According to r2SCAN ΔSCF on r2SCAN+rVV10 geometries, a Co atom (in C11H10Co2O5; bonded to 5 C and Co, and to Al of the surface) of the adsorbed product of the step CCTBA → CO* + C11H10Co2O5* (CCTBA dissociates at its Co-C bond) on bare α-Al2O3(0001) (coverage 0.73 per nm²) (remark: not checked against measurements; the product may have lower forms; less sure for a transition metal in a compound) has a core-level Co 2p3/2 binding-energy shift (relative to Co bonded to 5 C and Co in gaseous CCTBA) of -1.01 eV, an initial-state part of the Co 2p3/2 shift (relative to Co bonded to 5 C and Co in gaseous CCTBA) of -0.14 eV and a final-state (screening) part of the Co 2p3/2 shift (relative to Co bonded to 5 C and Co in gaseous CCTBA) of -0.87 eV.

According to HSE06 on r2SCAN geometries, the As knock-on in AlAs (space group F-43m) (one simulation of a primary knock-on atom with 4 bonds to aluminum, 0 K cell of 144 atoms, launched with 14.3 eV roughly 3° off [111] and 68° from head-on toward a bonded neighbor, launch line passing 2.1 Å from the aluminum atom 4.2 Å ahead) (remark: not checked against measurements) has a trajectory's peak potential energy above that of the defect-free crystal of 11.96 eV.

At the r²SCAN level, a freestanding 0.83 nm (10-10) film of Al3Ir (space group P63/mmc) (7 atomic layers, Al-terminated on both sides, T = 300 K, transport along [0001]) (remark: not checked against measurements) shows a conductance per unit width in the ballistic limit of 1.64 G₀/nm, a Sharvin conductance per unit area of 0.153 ×10¹⁵ S/m², a ballistic G/A as a fraction of the bulk value of 0.460 and a conductivity relative to bulk at the same constant relaxation time of 0.317.

At the r²SCAN level, oxygen vacancy with incorporated fluorine near the interface between amorphous La2O3 and the amorphous HfO2 beneath it (in the amorphous HfO2, 0.5 Å away from interface 1) (remark: one site in one model; not checked against measurements) shows a binding energy of F relative to interstitial F at 5.8 Å into the amorphous HfO2, positive for bound, E_F at the a-La2O3 CBM of 0.15 eV.